Calculated properties

crystal & space group & functional & result \\
\hline
rhombohedral TiZn$_3$Ga$_3$ & R$\bar{3}$m & r2SCAN meta-GGA & resistivity times mean free path along worst axis 17.5 ×10⁻¹⁶ Ω m² \\
tetragonal La$_3$Ni$_2$Ru & P4/mmm & r2SCAN meta-GGA & resistivity times mean free path along worst axis 17.8 ×10⁻¹⁶ Ω m² \\
rhombohedral Ca$_2$Ni$_6$AlSi & R$\bar{3}$ & r2SCAN meta-GGA & resistivity times mean free path along worst axis 48.0 ×10⁻¹⁶ Ω m² \\
monoclinic Sr$_2$AgIn & P2$_1$/m & r2SCAN meta-GGA & resistivity times mean free path along worst axis 70.3 ×10⁻¹⁶ Ω m² \\
orthorhombic NiAuGa & Cmcm & r2SCAN meta-GGA & resistivity times mean free path along worst axis 15.4 ×10⁻¹⁶ Ω m² \\
tetragonal LaPtCuGe$_2$ & I$\bar{4}$m2 & r2SCAN meta-GGA & resistivity times mean free path along worst axis 16.9 ×10⁻¹⁶ Ω m² \\
tetragonal MgRuSn & P4/nmm & r2SCAN meta-GGA & resistivity times mean free path along worst axis 75.3 ×10⁻¹⁶ Ω m² \\
tetragonal Ce$_4$ThO$_9$ & I$\bar{4}$ & r2SCAN+U & resistivity times mean free path along worst axis 162 ×10⁻¹⁶ Ω m²; spin polarisation of current 100 % \\
tetragonal HfTaMn & I4mm & r2SCAN meta-GGA & resistivity times mean free path along worst axis 18.4 ×10⁻¹⁶ Ω m² \\
orthorhombic Ca$_4$PdGe$_3$ & Pmm2 & r2SCAN meta-GGA & resistivity times mean free path along worst axis 52.9 ×10⁻¹⁶ Ω m² \\
Ca2Sn3 & P4/mbm & r2SCAN meta-GGA & resistivity times mean free path along worst axis 25.1 ×10⁻¹⁶ Ω m² \\
tetragonal ZrTi$_2$Ta & P4/mmm & r2SCAN meta-GGA & resistivity times mean free path along worst axis 18.2 ×10⁻¹⁶ Ω m² \\
tetragonal W$_5$SiB$_2$ & I4/mcm & r2SCAN meta-GGA & resistivity times mean free path along worst axis 10.9 ×10⁻¹⁶ Ω m² \\
orthorhombic CaZn$_{10}$Ga$_2$ & Fmmm & r2SCAN meta-GGA & resistivity times mean free path along worst axis 19.0 ×10⁻¹⁶ Ω m² \\
Nb4Co4Si7 & I4/mmm & r2SCAN meta-GGA & resistivity times mean free path along worst axis 25.8 ×10⁻¹⁶ Ω m² \\
monoclinic Na$_5$TeO$_6$ & C2/m & r2SCAN meta-GGA & resistivity times mean free path along worst axis 187 ×10⁻¹⁶ Ω m²; spin polarisation of current -100 % \\
Sc6Zr2O & C2/m & r2SCAN meta-GGA & resistivity times mean free path along worst axis 55.8 ×10⁻¹⁶ Ω m² \\
Ir8Pd & I4/mmm & r2SCAN meta-GGA & resistivity times mean free path along worst axis 6.15 ×10⁻¹⁶ Ω m² \\
Hf6RuZn5 & Cmmm & r2SCAN meta-GGA & resistivity times mean free path along worst axis 101 ×10⁻¹⁶ Ω m² \\
tetragonal VRhZn & P4/nmm & r2SCAN meta-GGA & resistivity times mean free path along worst axis 134 ×10⁻¹⁶ Ω m² \\
tetragonal Ba$_2$AuGa$_4$Al$_3$ & P$\bar{4}$m2 & r2SCAN meta-GGA & resistivity times mean free path along worst axis 40.4 ×10⁻¹⁶ Ω m² \\
monoclinic Y$_8$Ag$_2$Zn & C2/m & r2SCAN meta-GGA & resistivity times mean free path along worst axis 42.4 ×10⁻¹⁶ Ω m²; spin polarisation of current 4 % \\
monoclinic BiScS$_2$ & P2/c & r2SCAN+rVV10 & resistivity times mean free path along worst axis 807 ×10⁻¹⁶ Ω m² \\
tetragonal ZrNi$_{12}$In$_3$ & P4/mmm & r2SCAN meta-GGA & resistivity times mean free path along worst axis 29.4 ×10⁻¹⁶ Ω m²; spin polarisation of current 17 % \\
TiSiTe & P4/nmm & r2SCAN+rVV10 & resistivity times mean free path along worst axis 125 ×10⁻¹⁶ Ω m² \\
orthorhombic BaCuSn$_2$ & Cmcm & r2SCAN meta-GGA & resistivity times mean free path along worst axis 105 ×10⁻¹⁶ Ω m² \\
monoclinic Ni$_2$FeTe$_2$ & P2$_1$/m & r2SCAN meta-GGA & resistivity times mean free path along worst axis 35.2 ×10⁻¹⁶ Ω m²; spin polarisation of current 44 % \\
monoclinic Ca$_2$AuGe & P2$_1$/m & r2SCAN meta-GGA & resistivity times mean free path along worst axis 69.1 ×10⁻¹⁶ Ω m² \\
tetragonal CaPd$_7$Ge$_2$ & I4/mmm & r2SCAN meta-GGA & resistivity times mean free path along worst axis 25.2 ×10⁻¹⁶ Ω m² \\
Mn3Pd4Sn & I4/mmm & r2SCAN meta-GGA & resistivity times mean free path along worst axis 27.5 ×10⁻¹⁶ Ω m²; spin polarisation of current 27 % \\
orthorhombic Ni$_3$Ge$_2$ & Pmma & r2SCAN meta-GGA & resistivity times mean free path along worst axis 22.8 ×10⁻¹⁶ Ω m² \\
Zr4PtAu3 & Cm & r2SCAN meta-GGA & resistivity times mean free path along worst axis 25.1 ×10⁻¹⁶ Ω m²; spin polarisation of current -1 % \\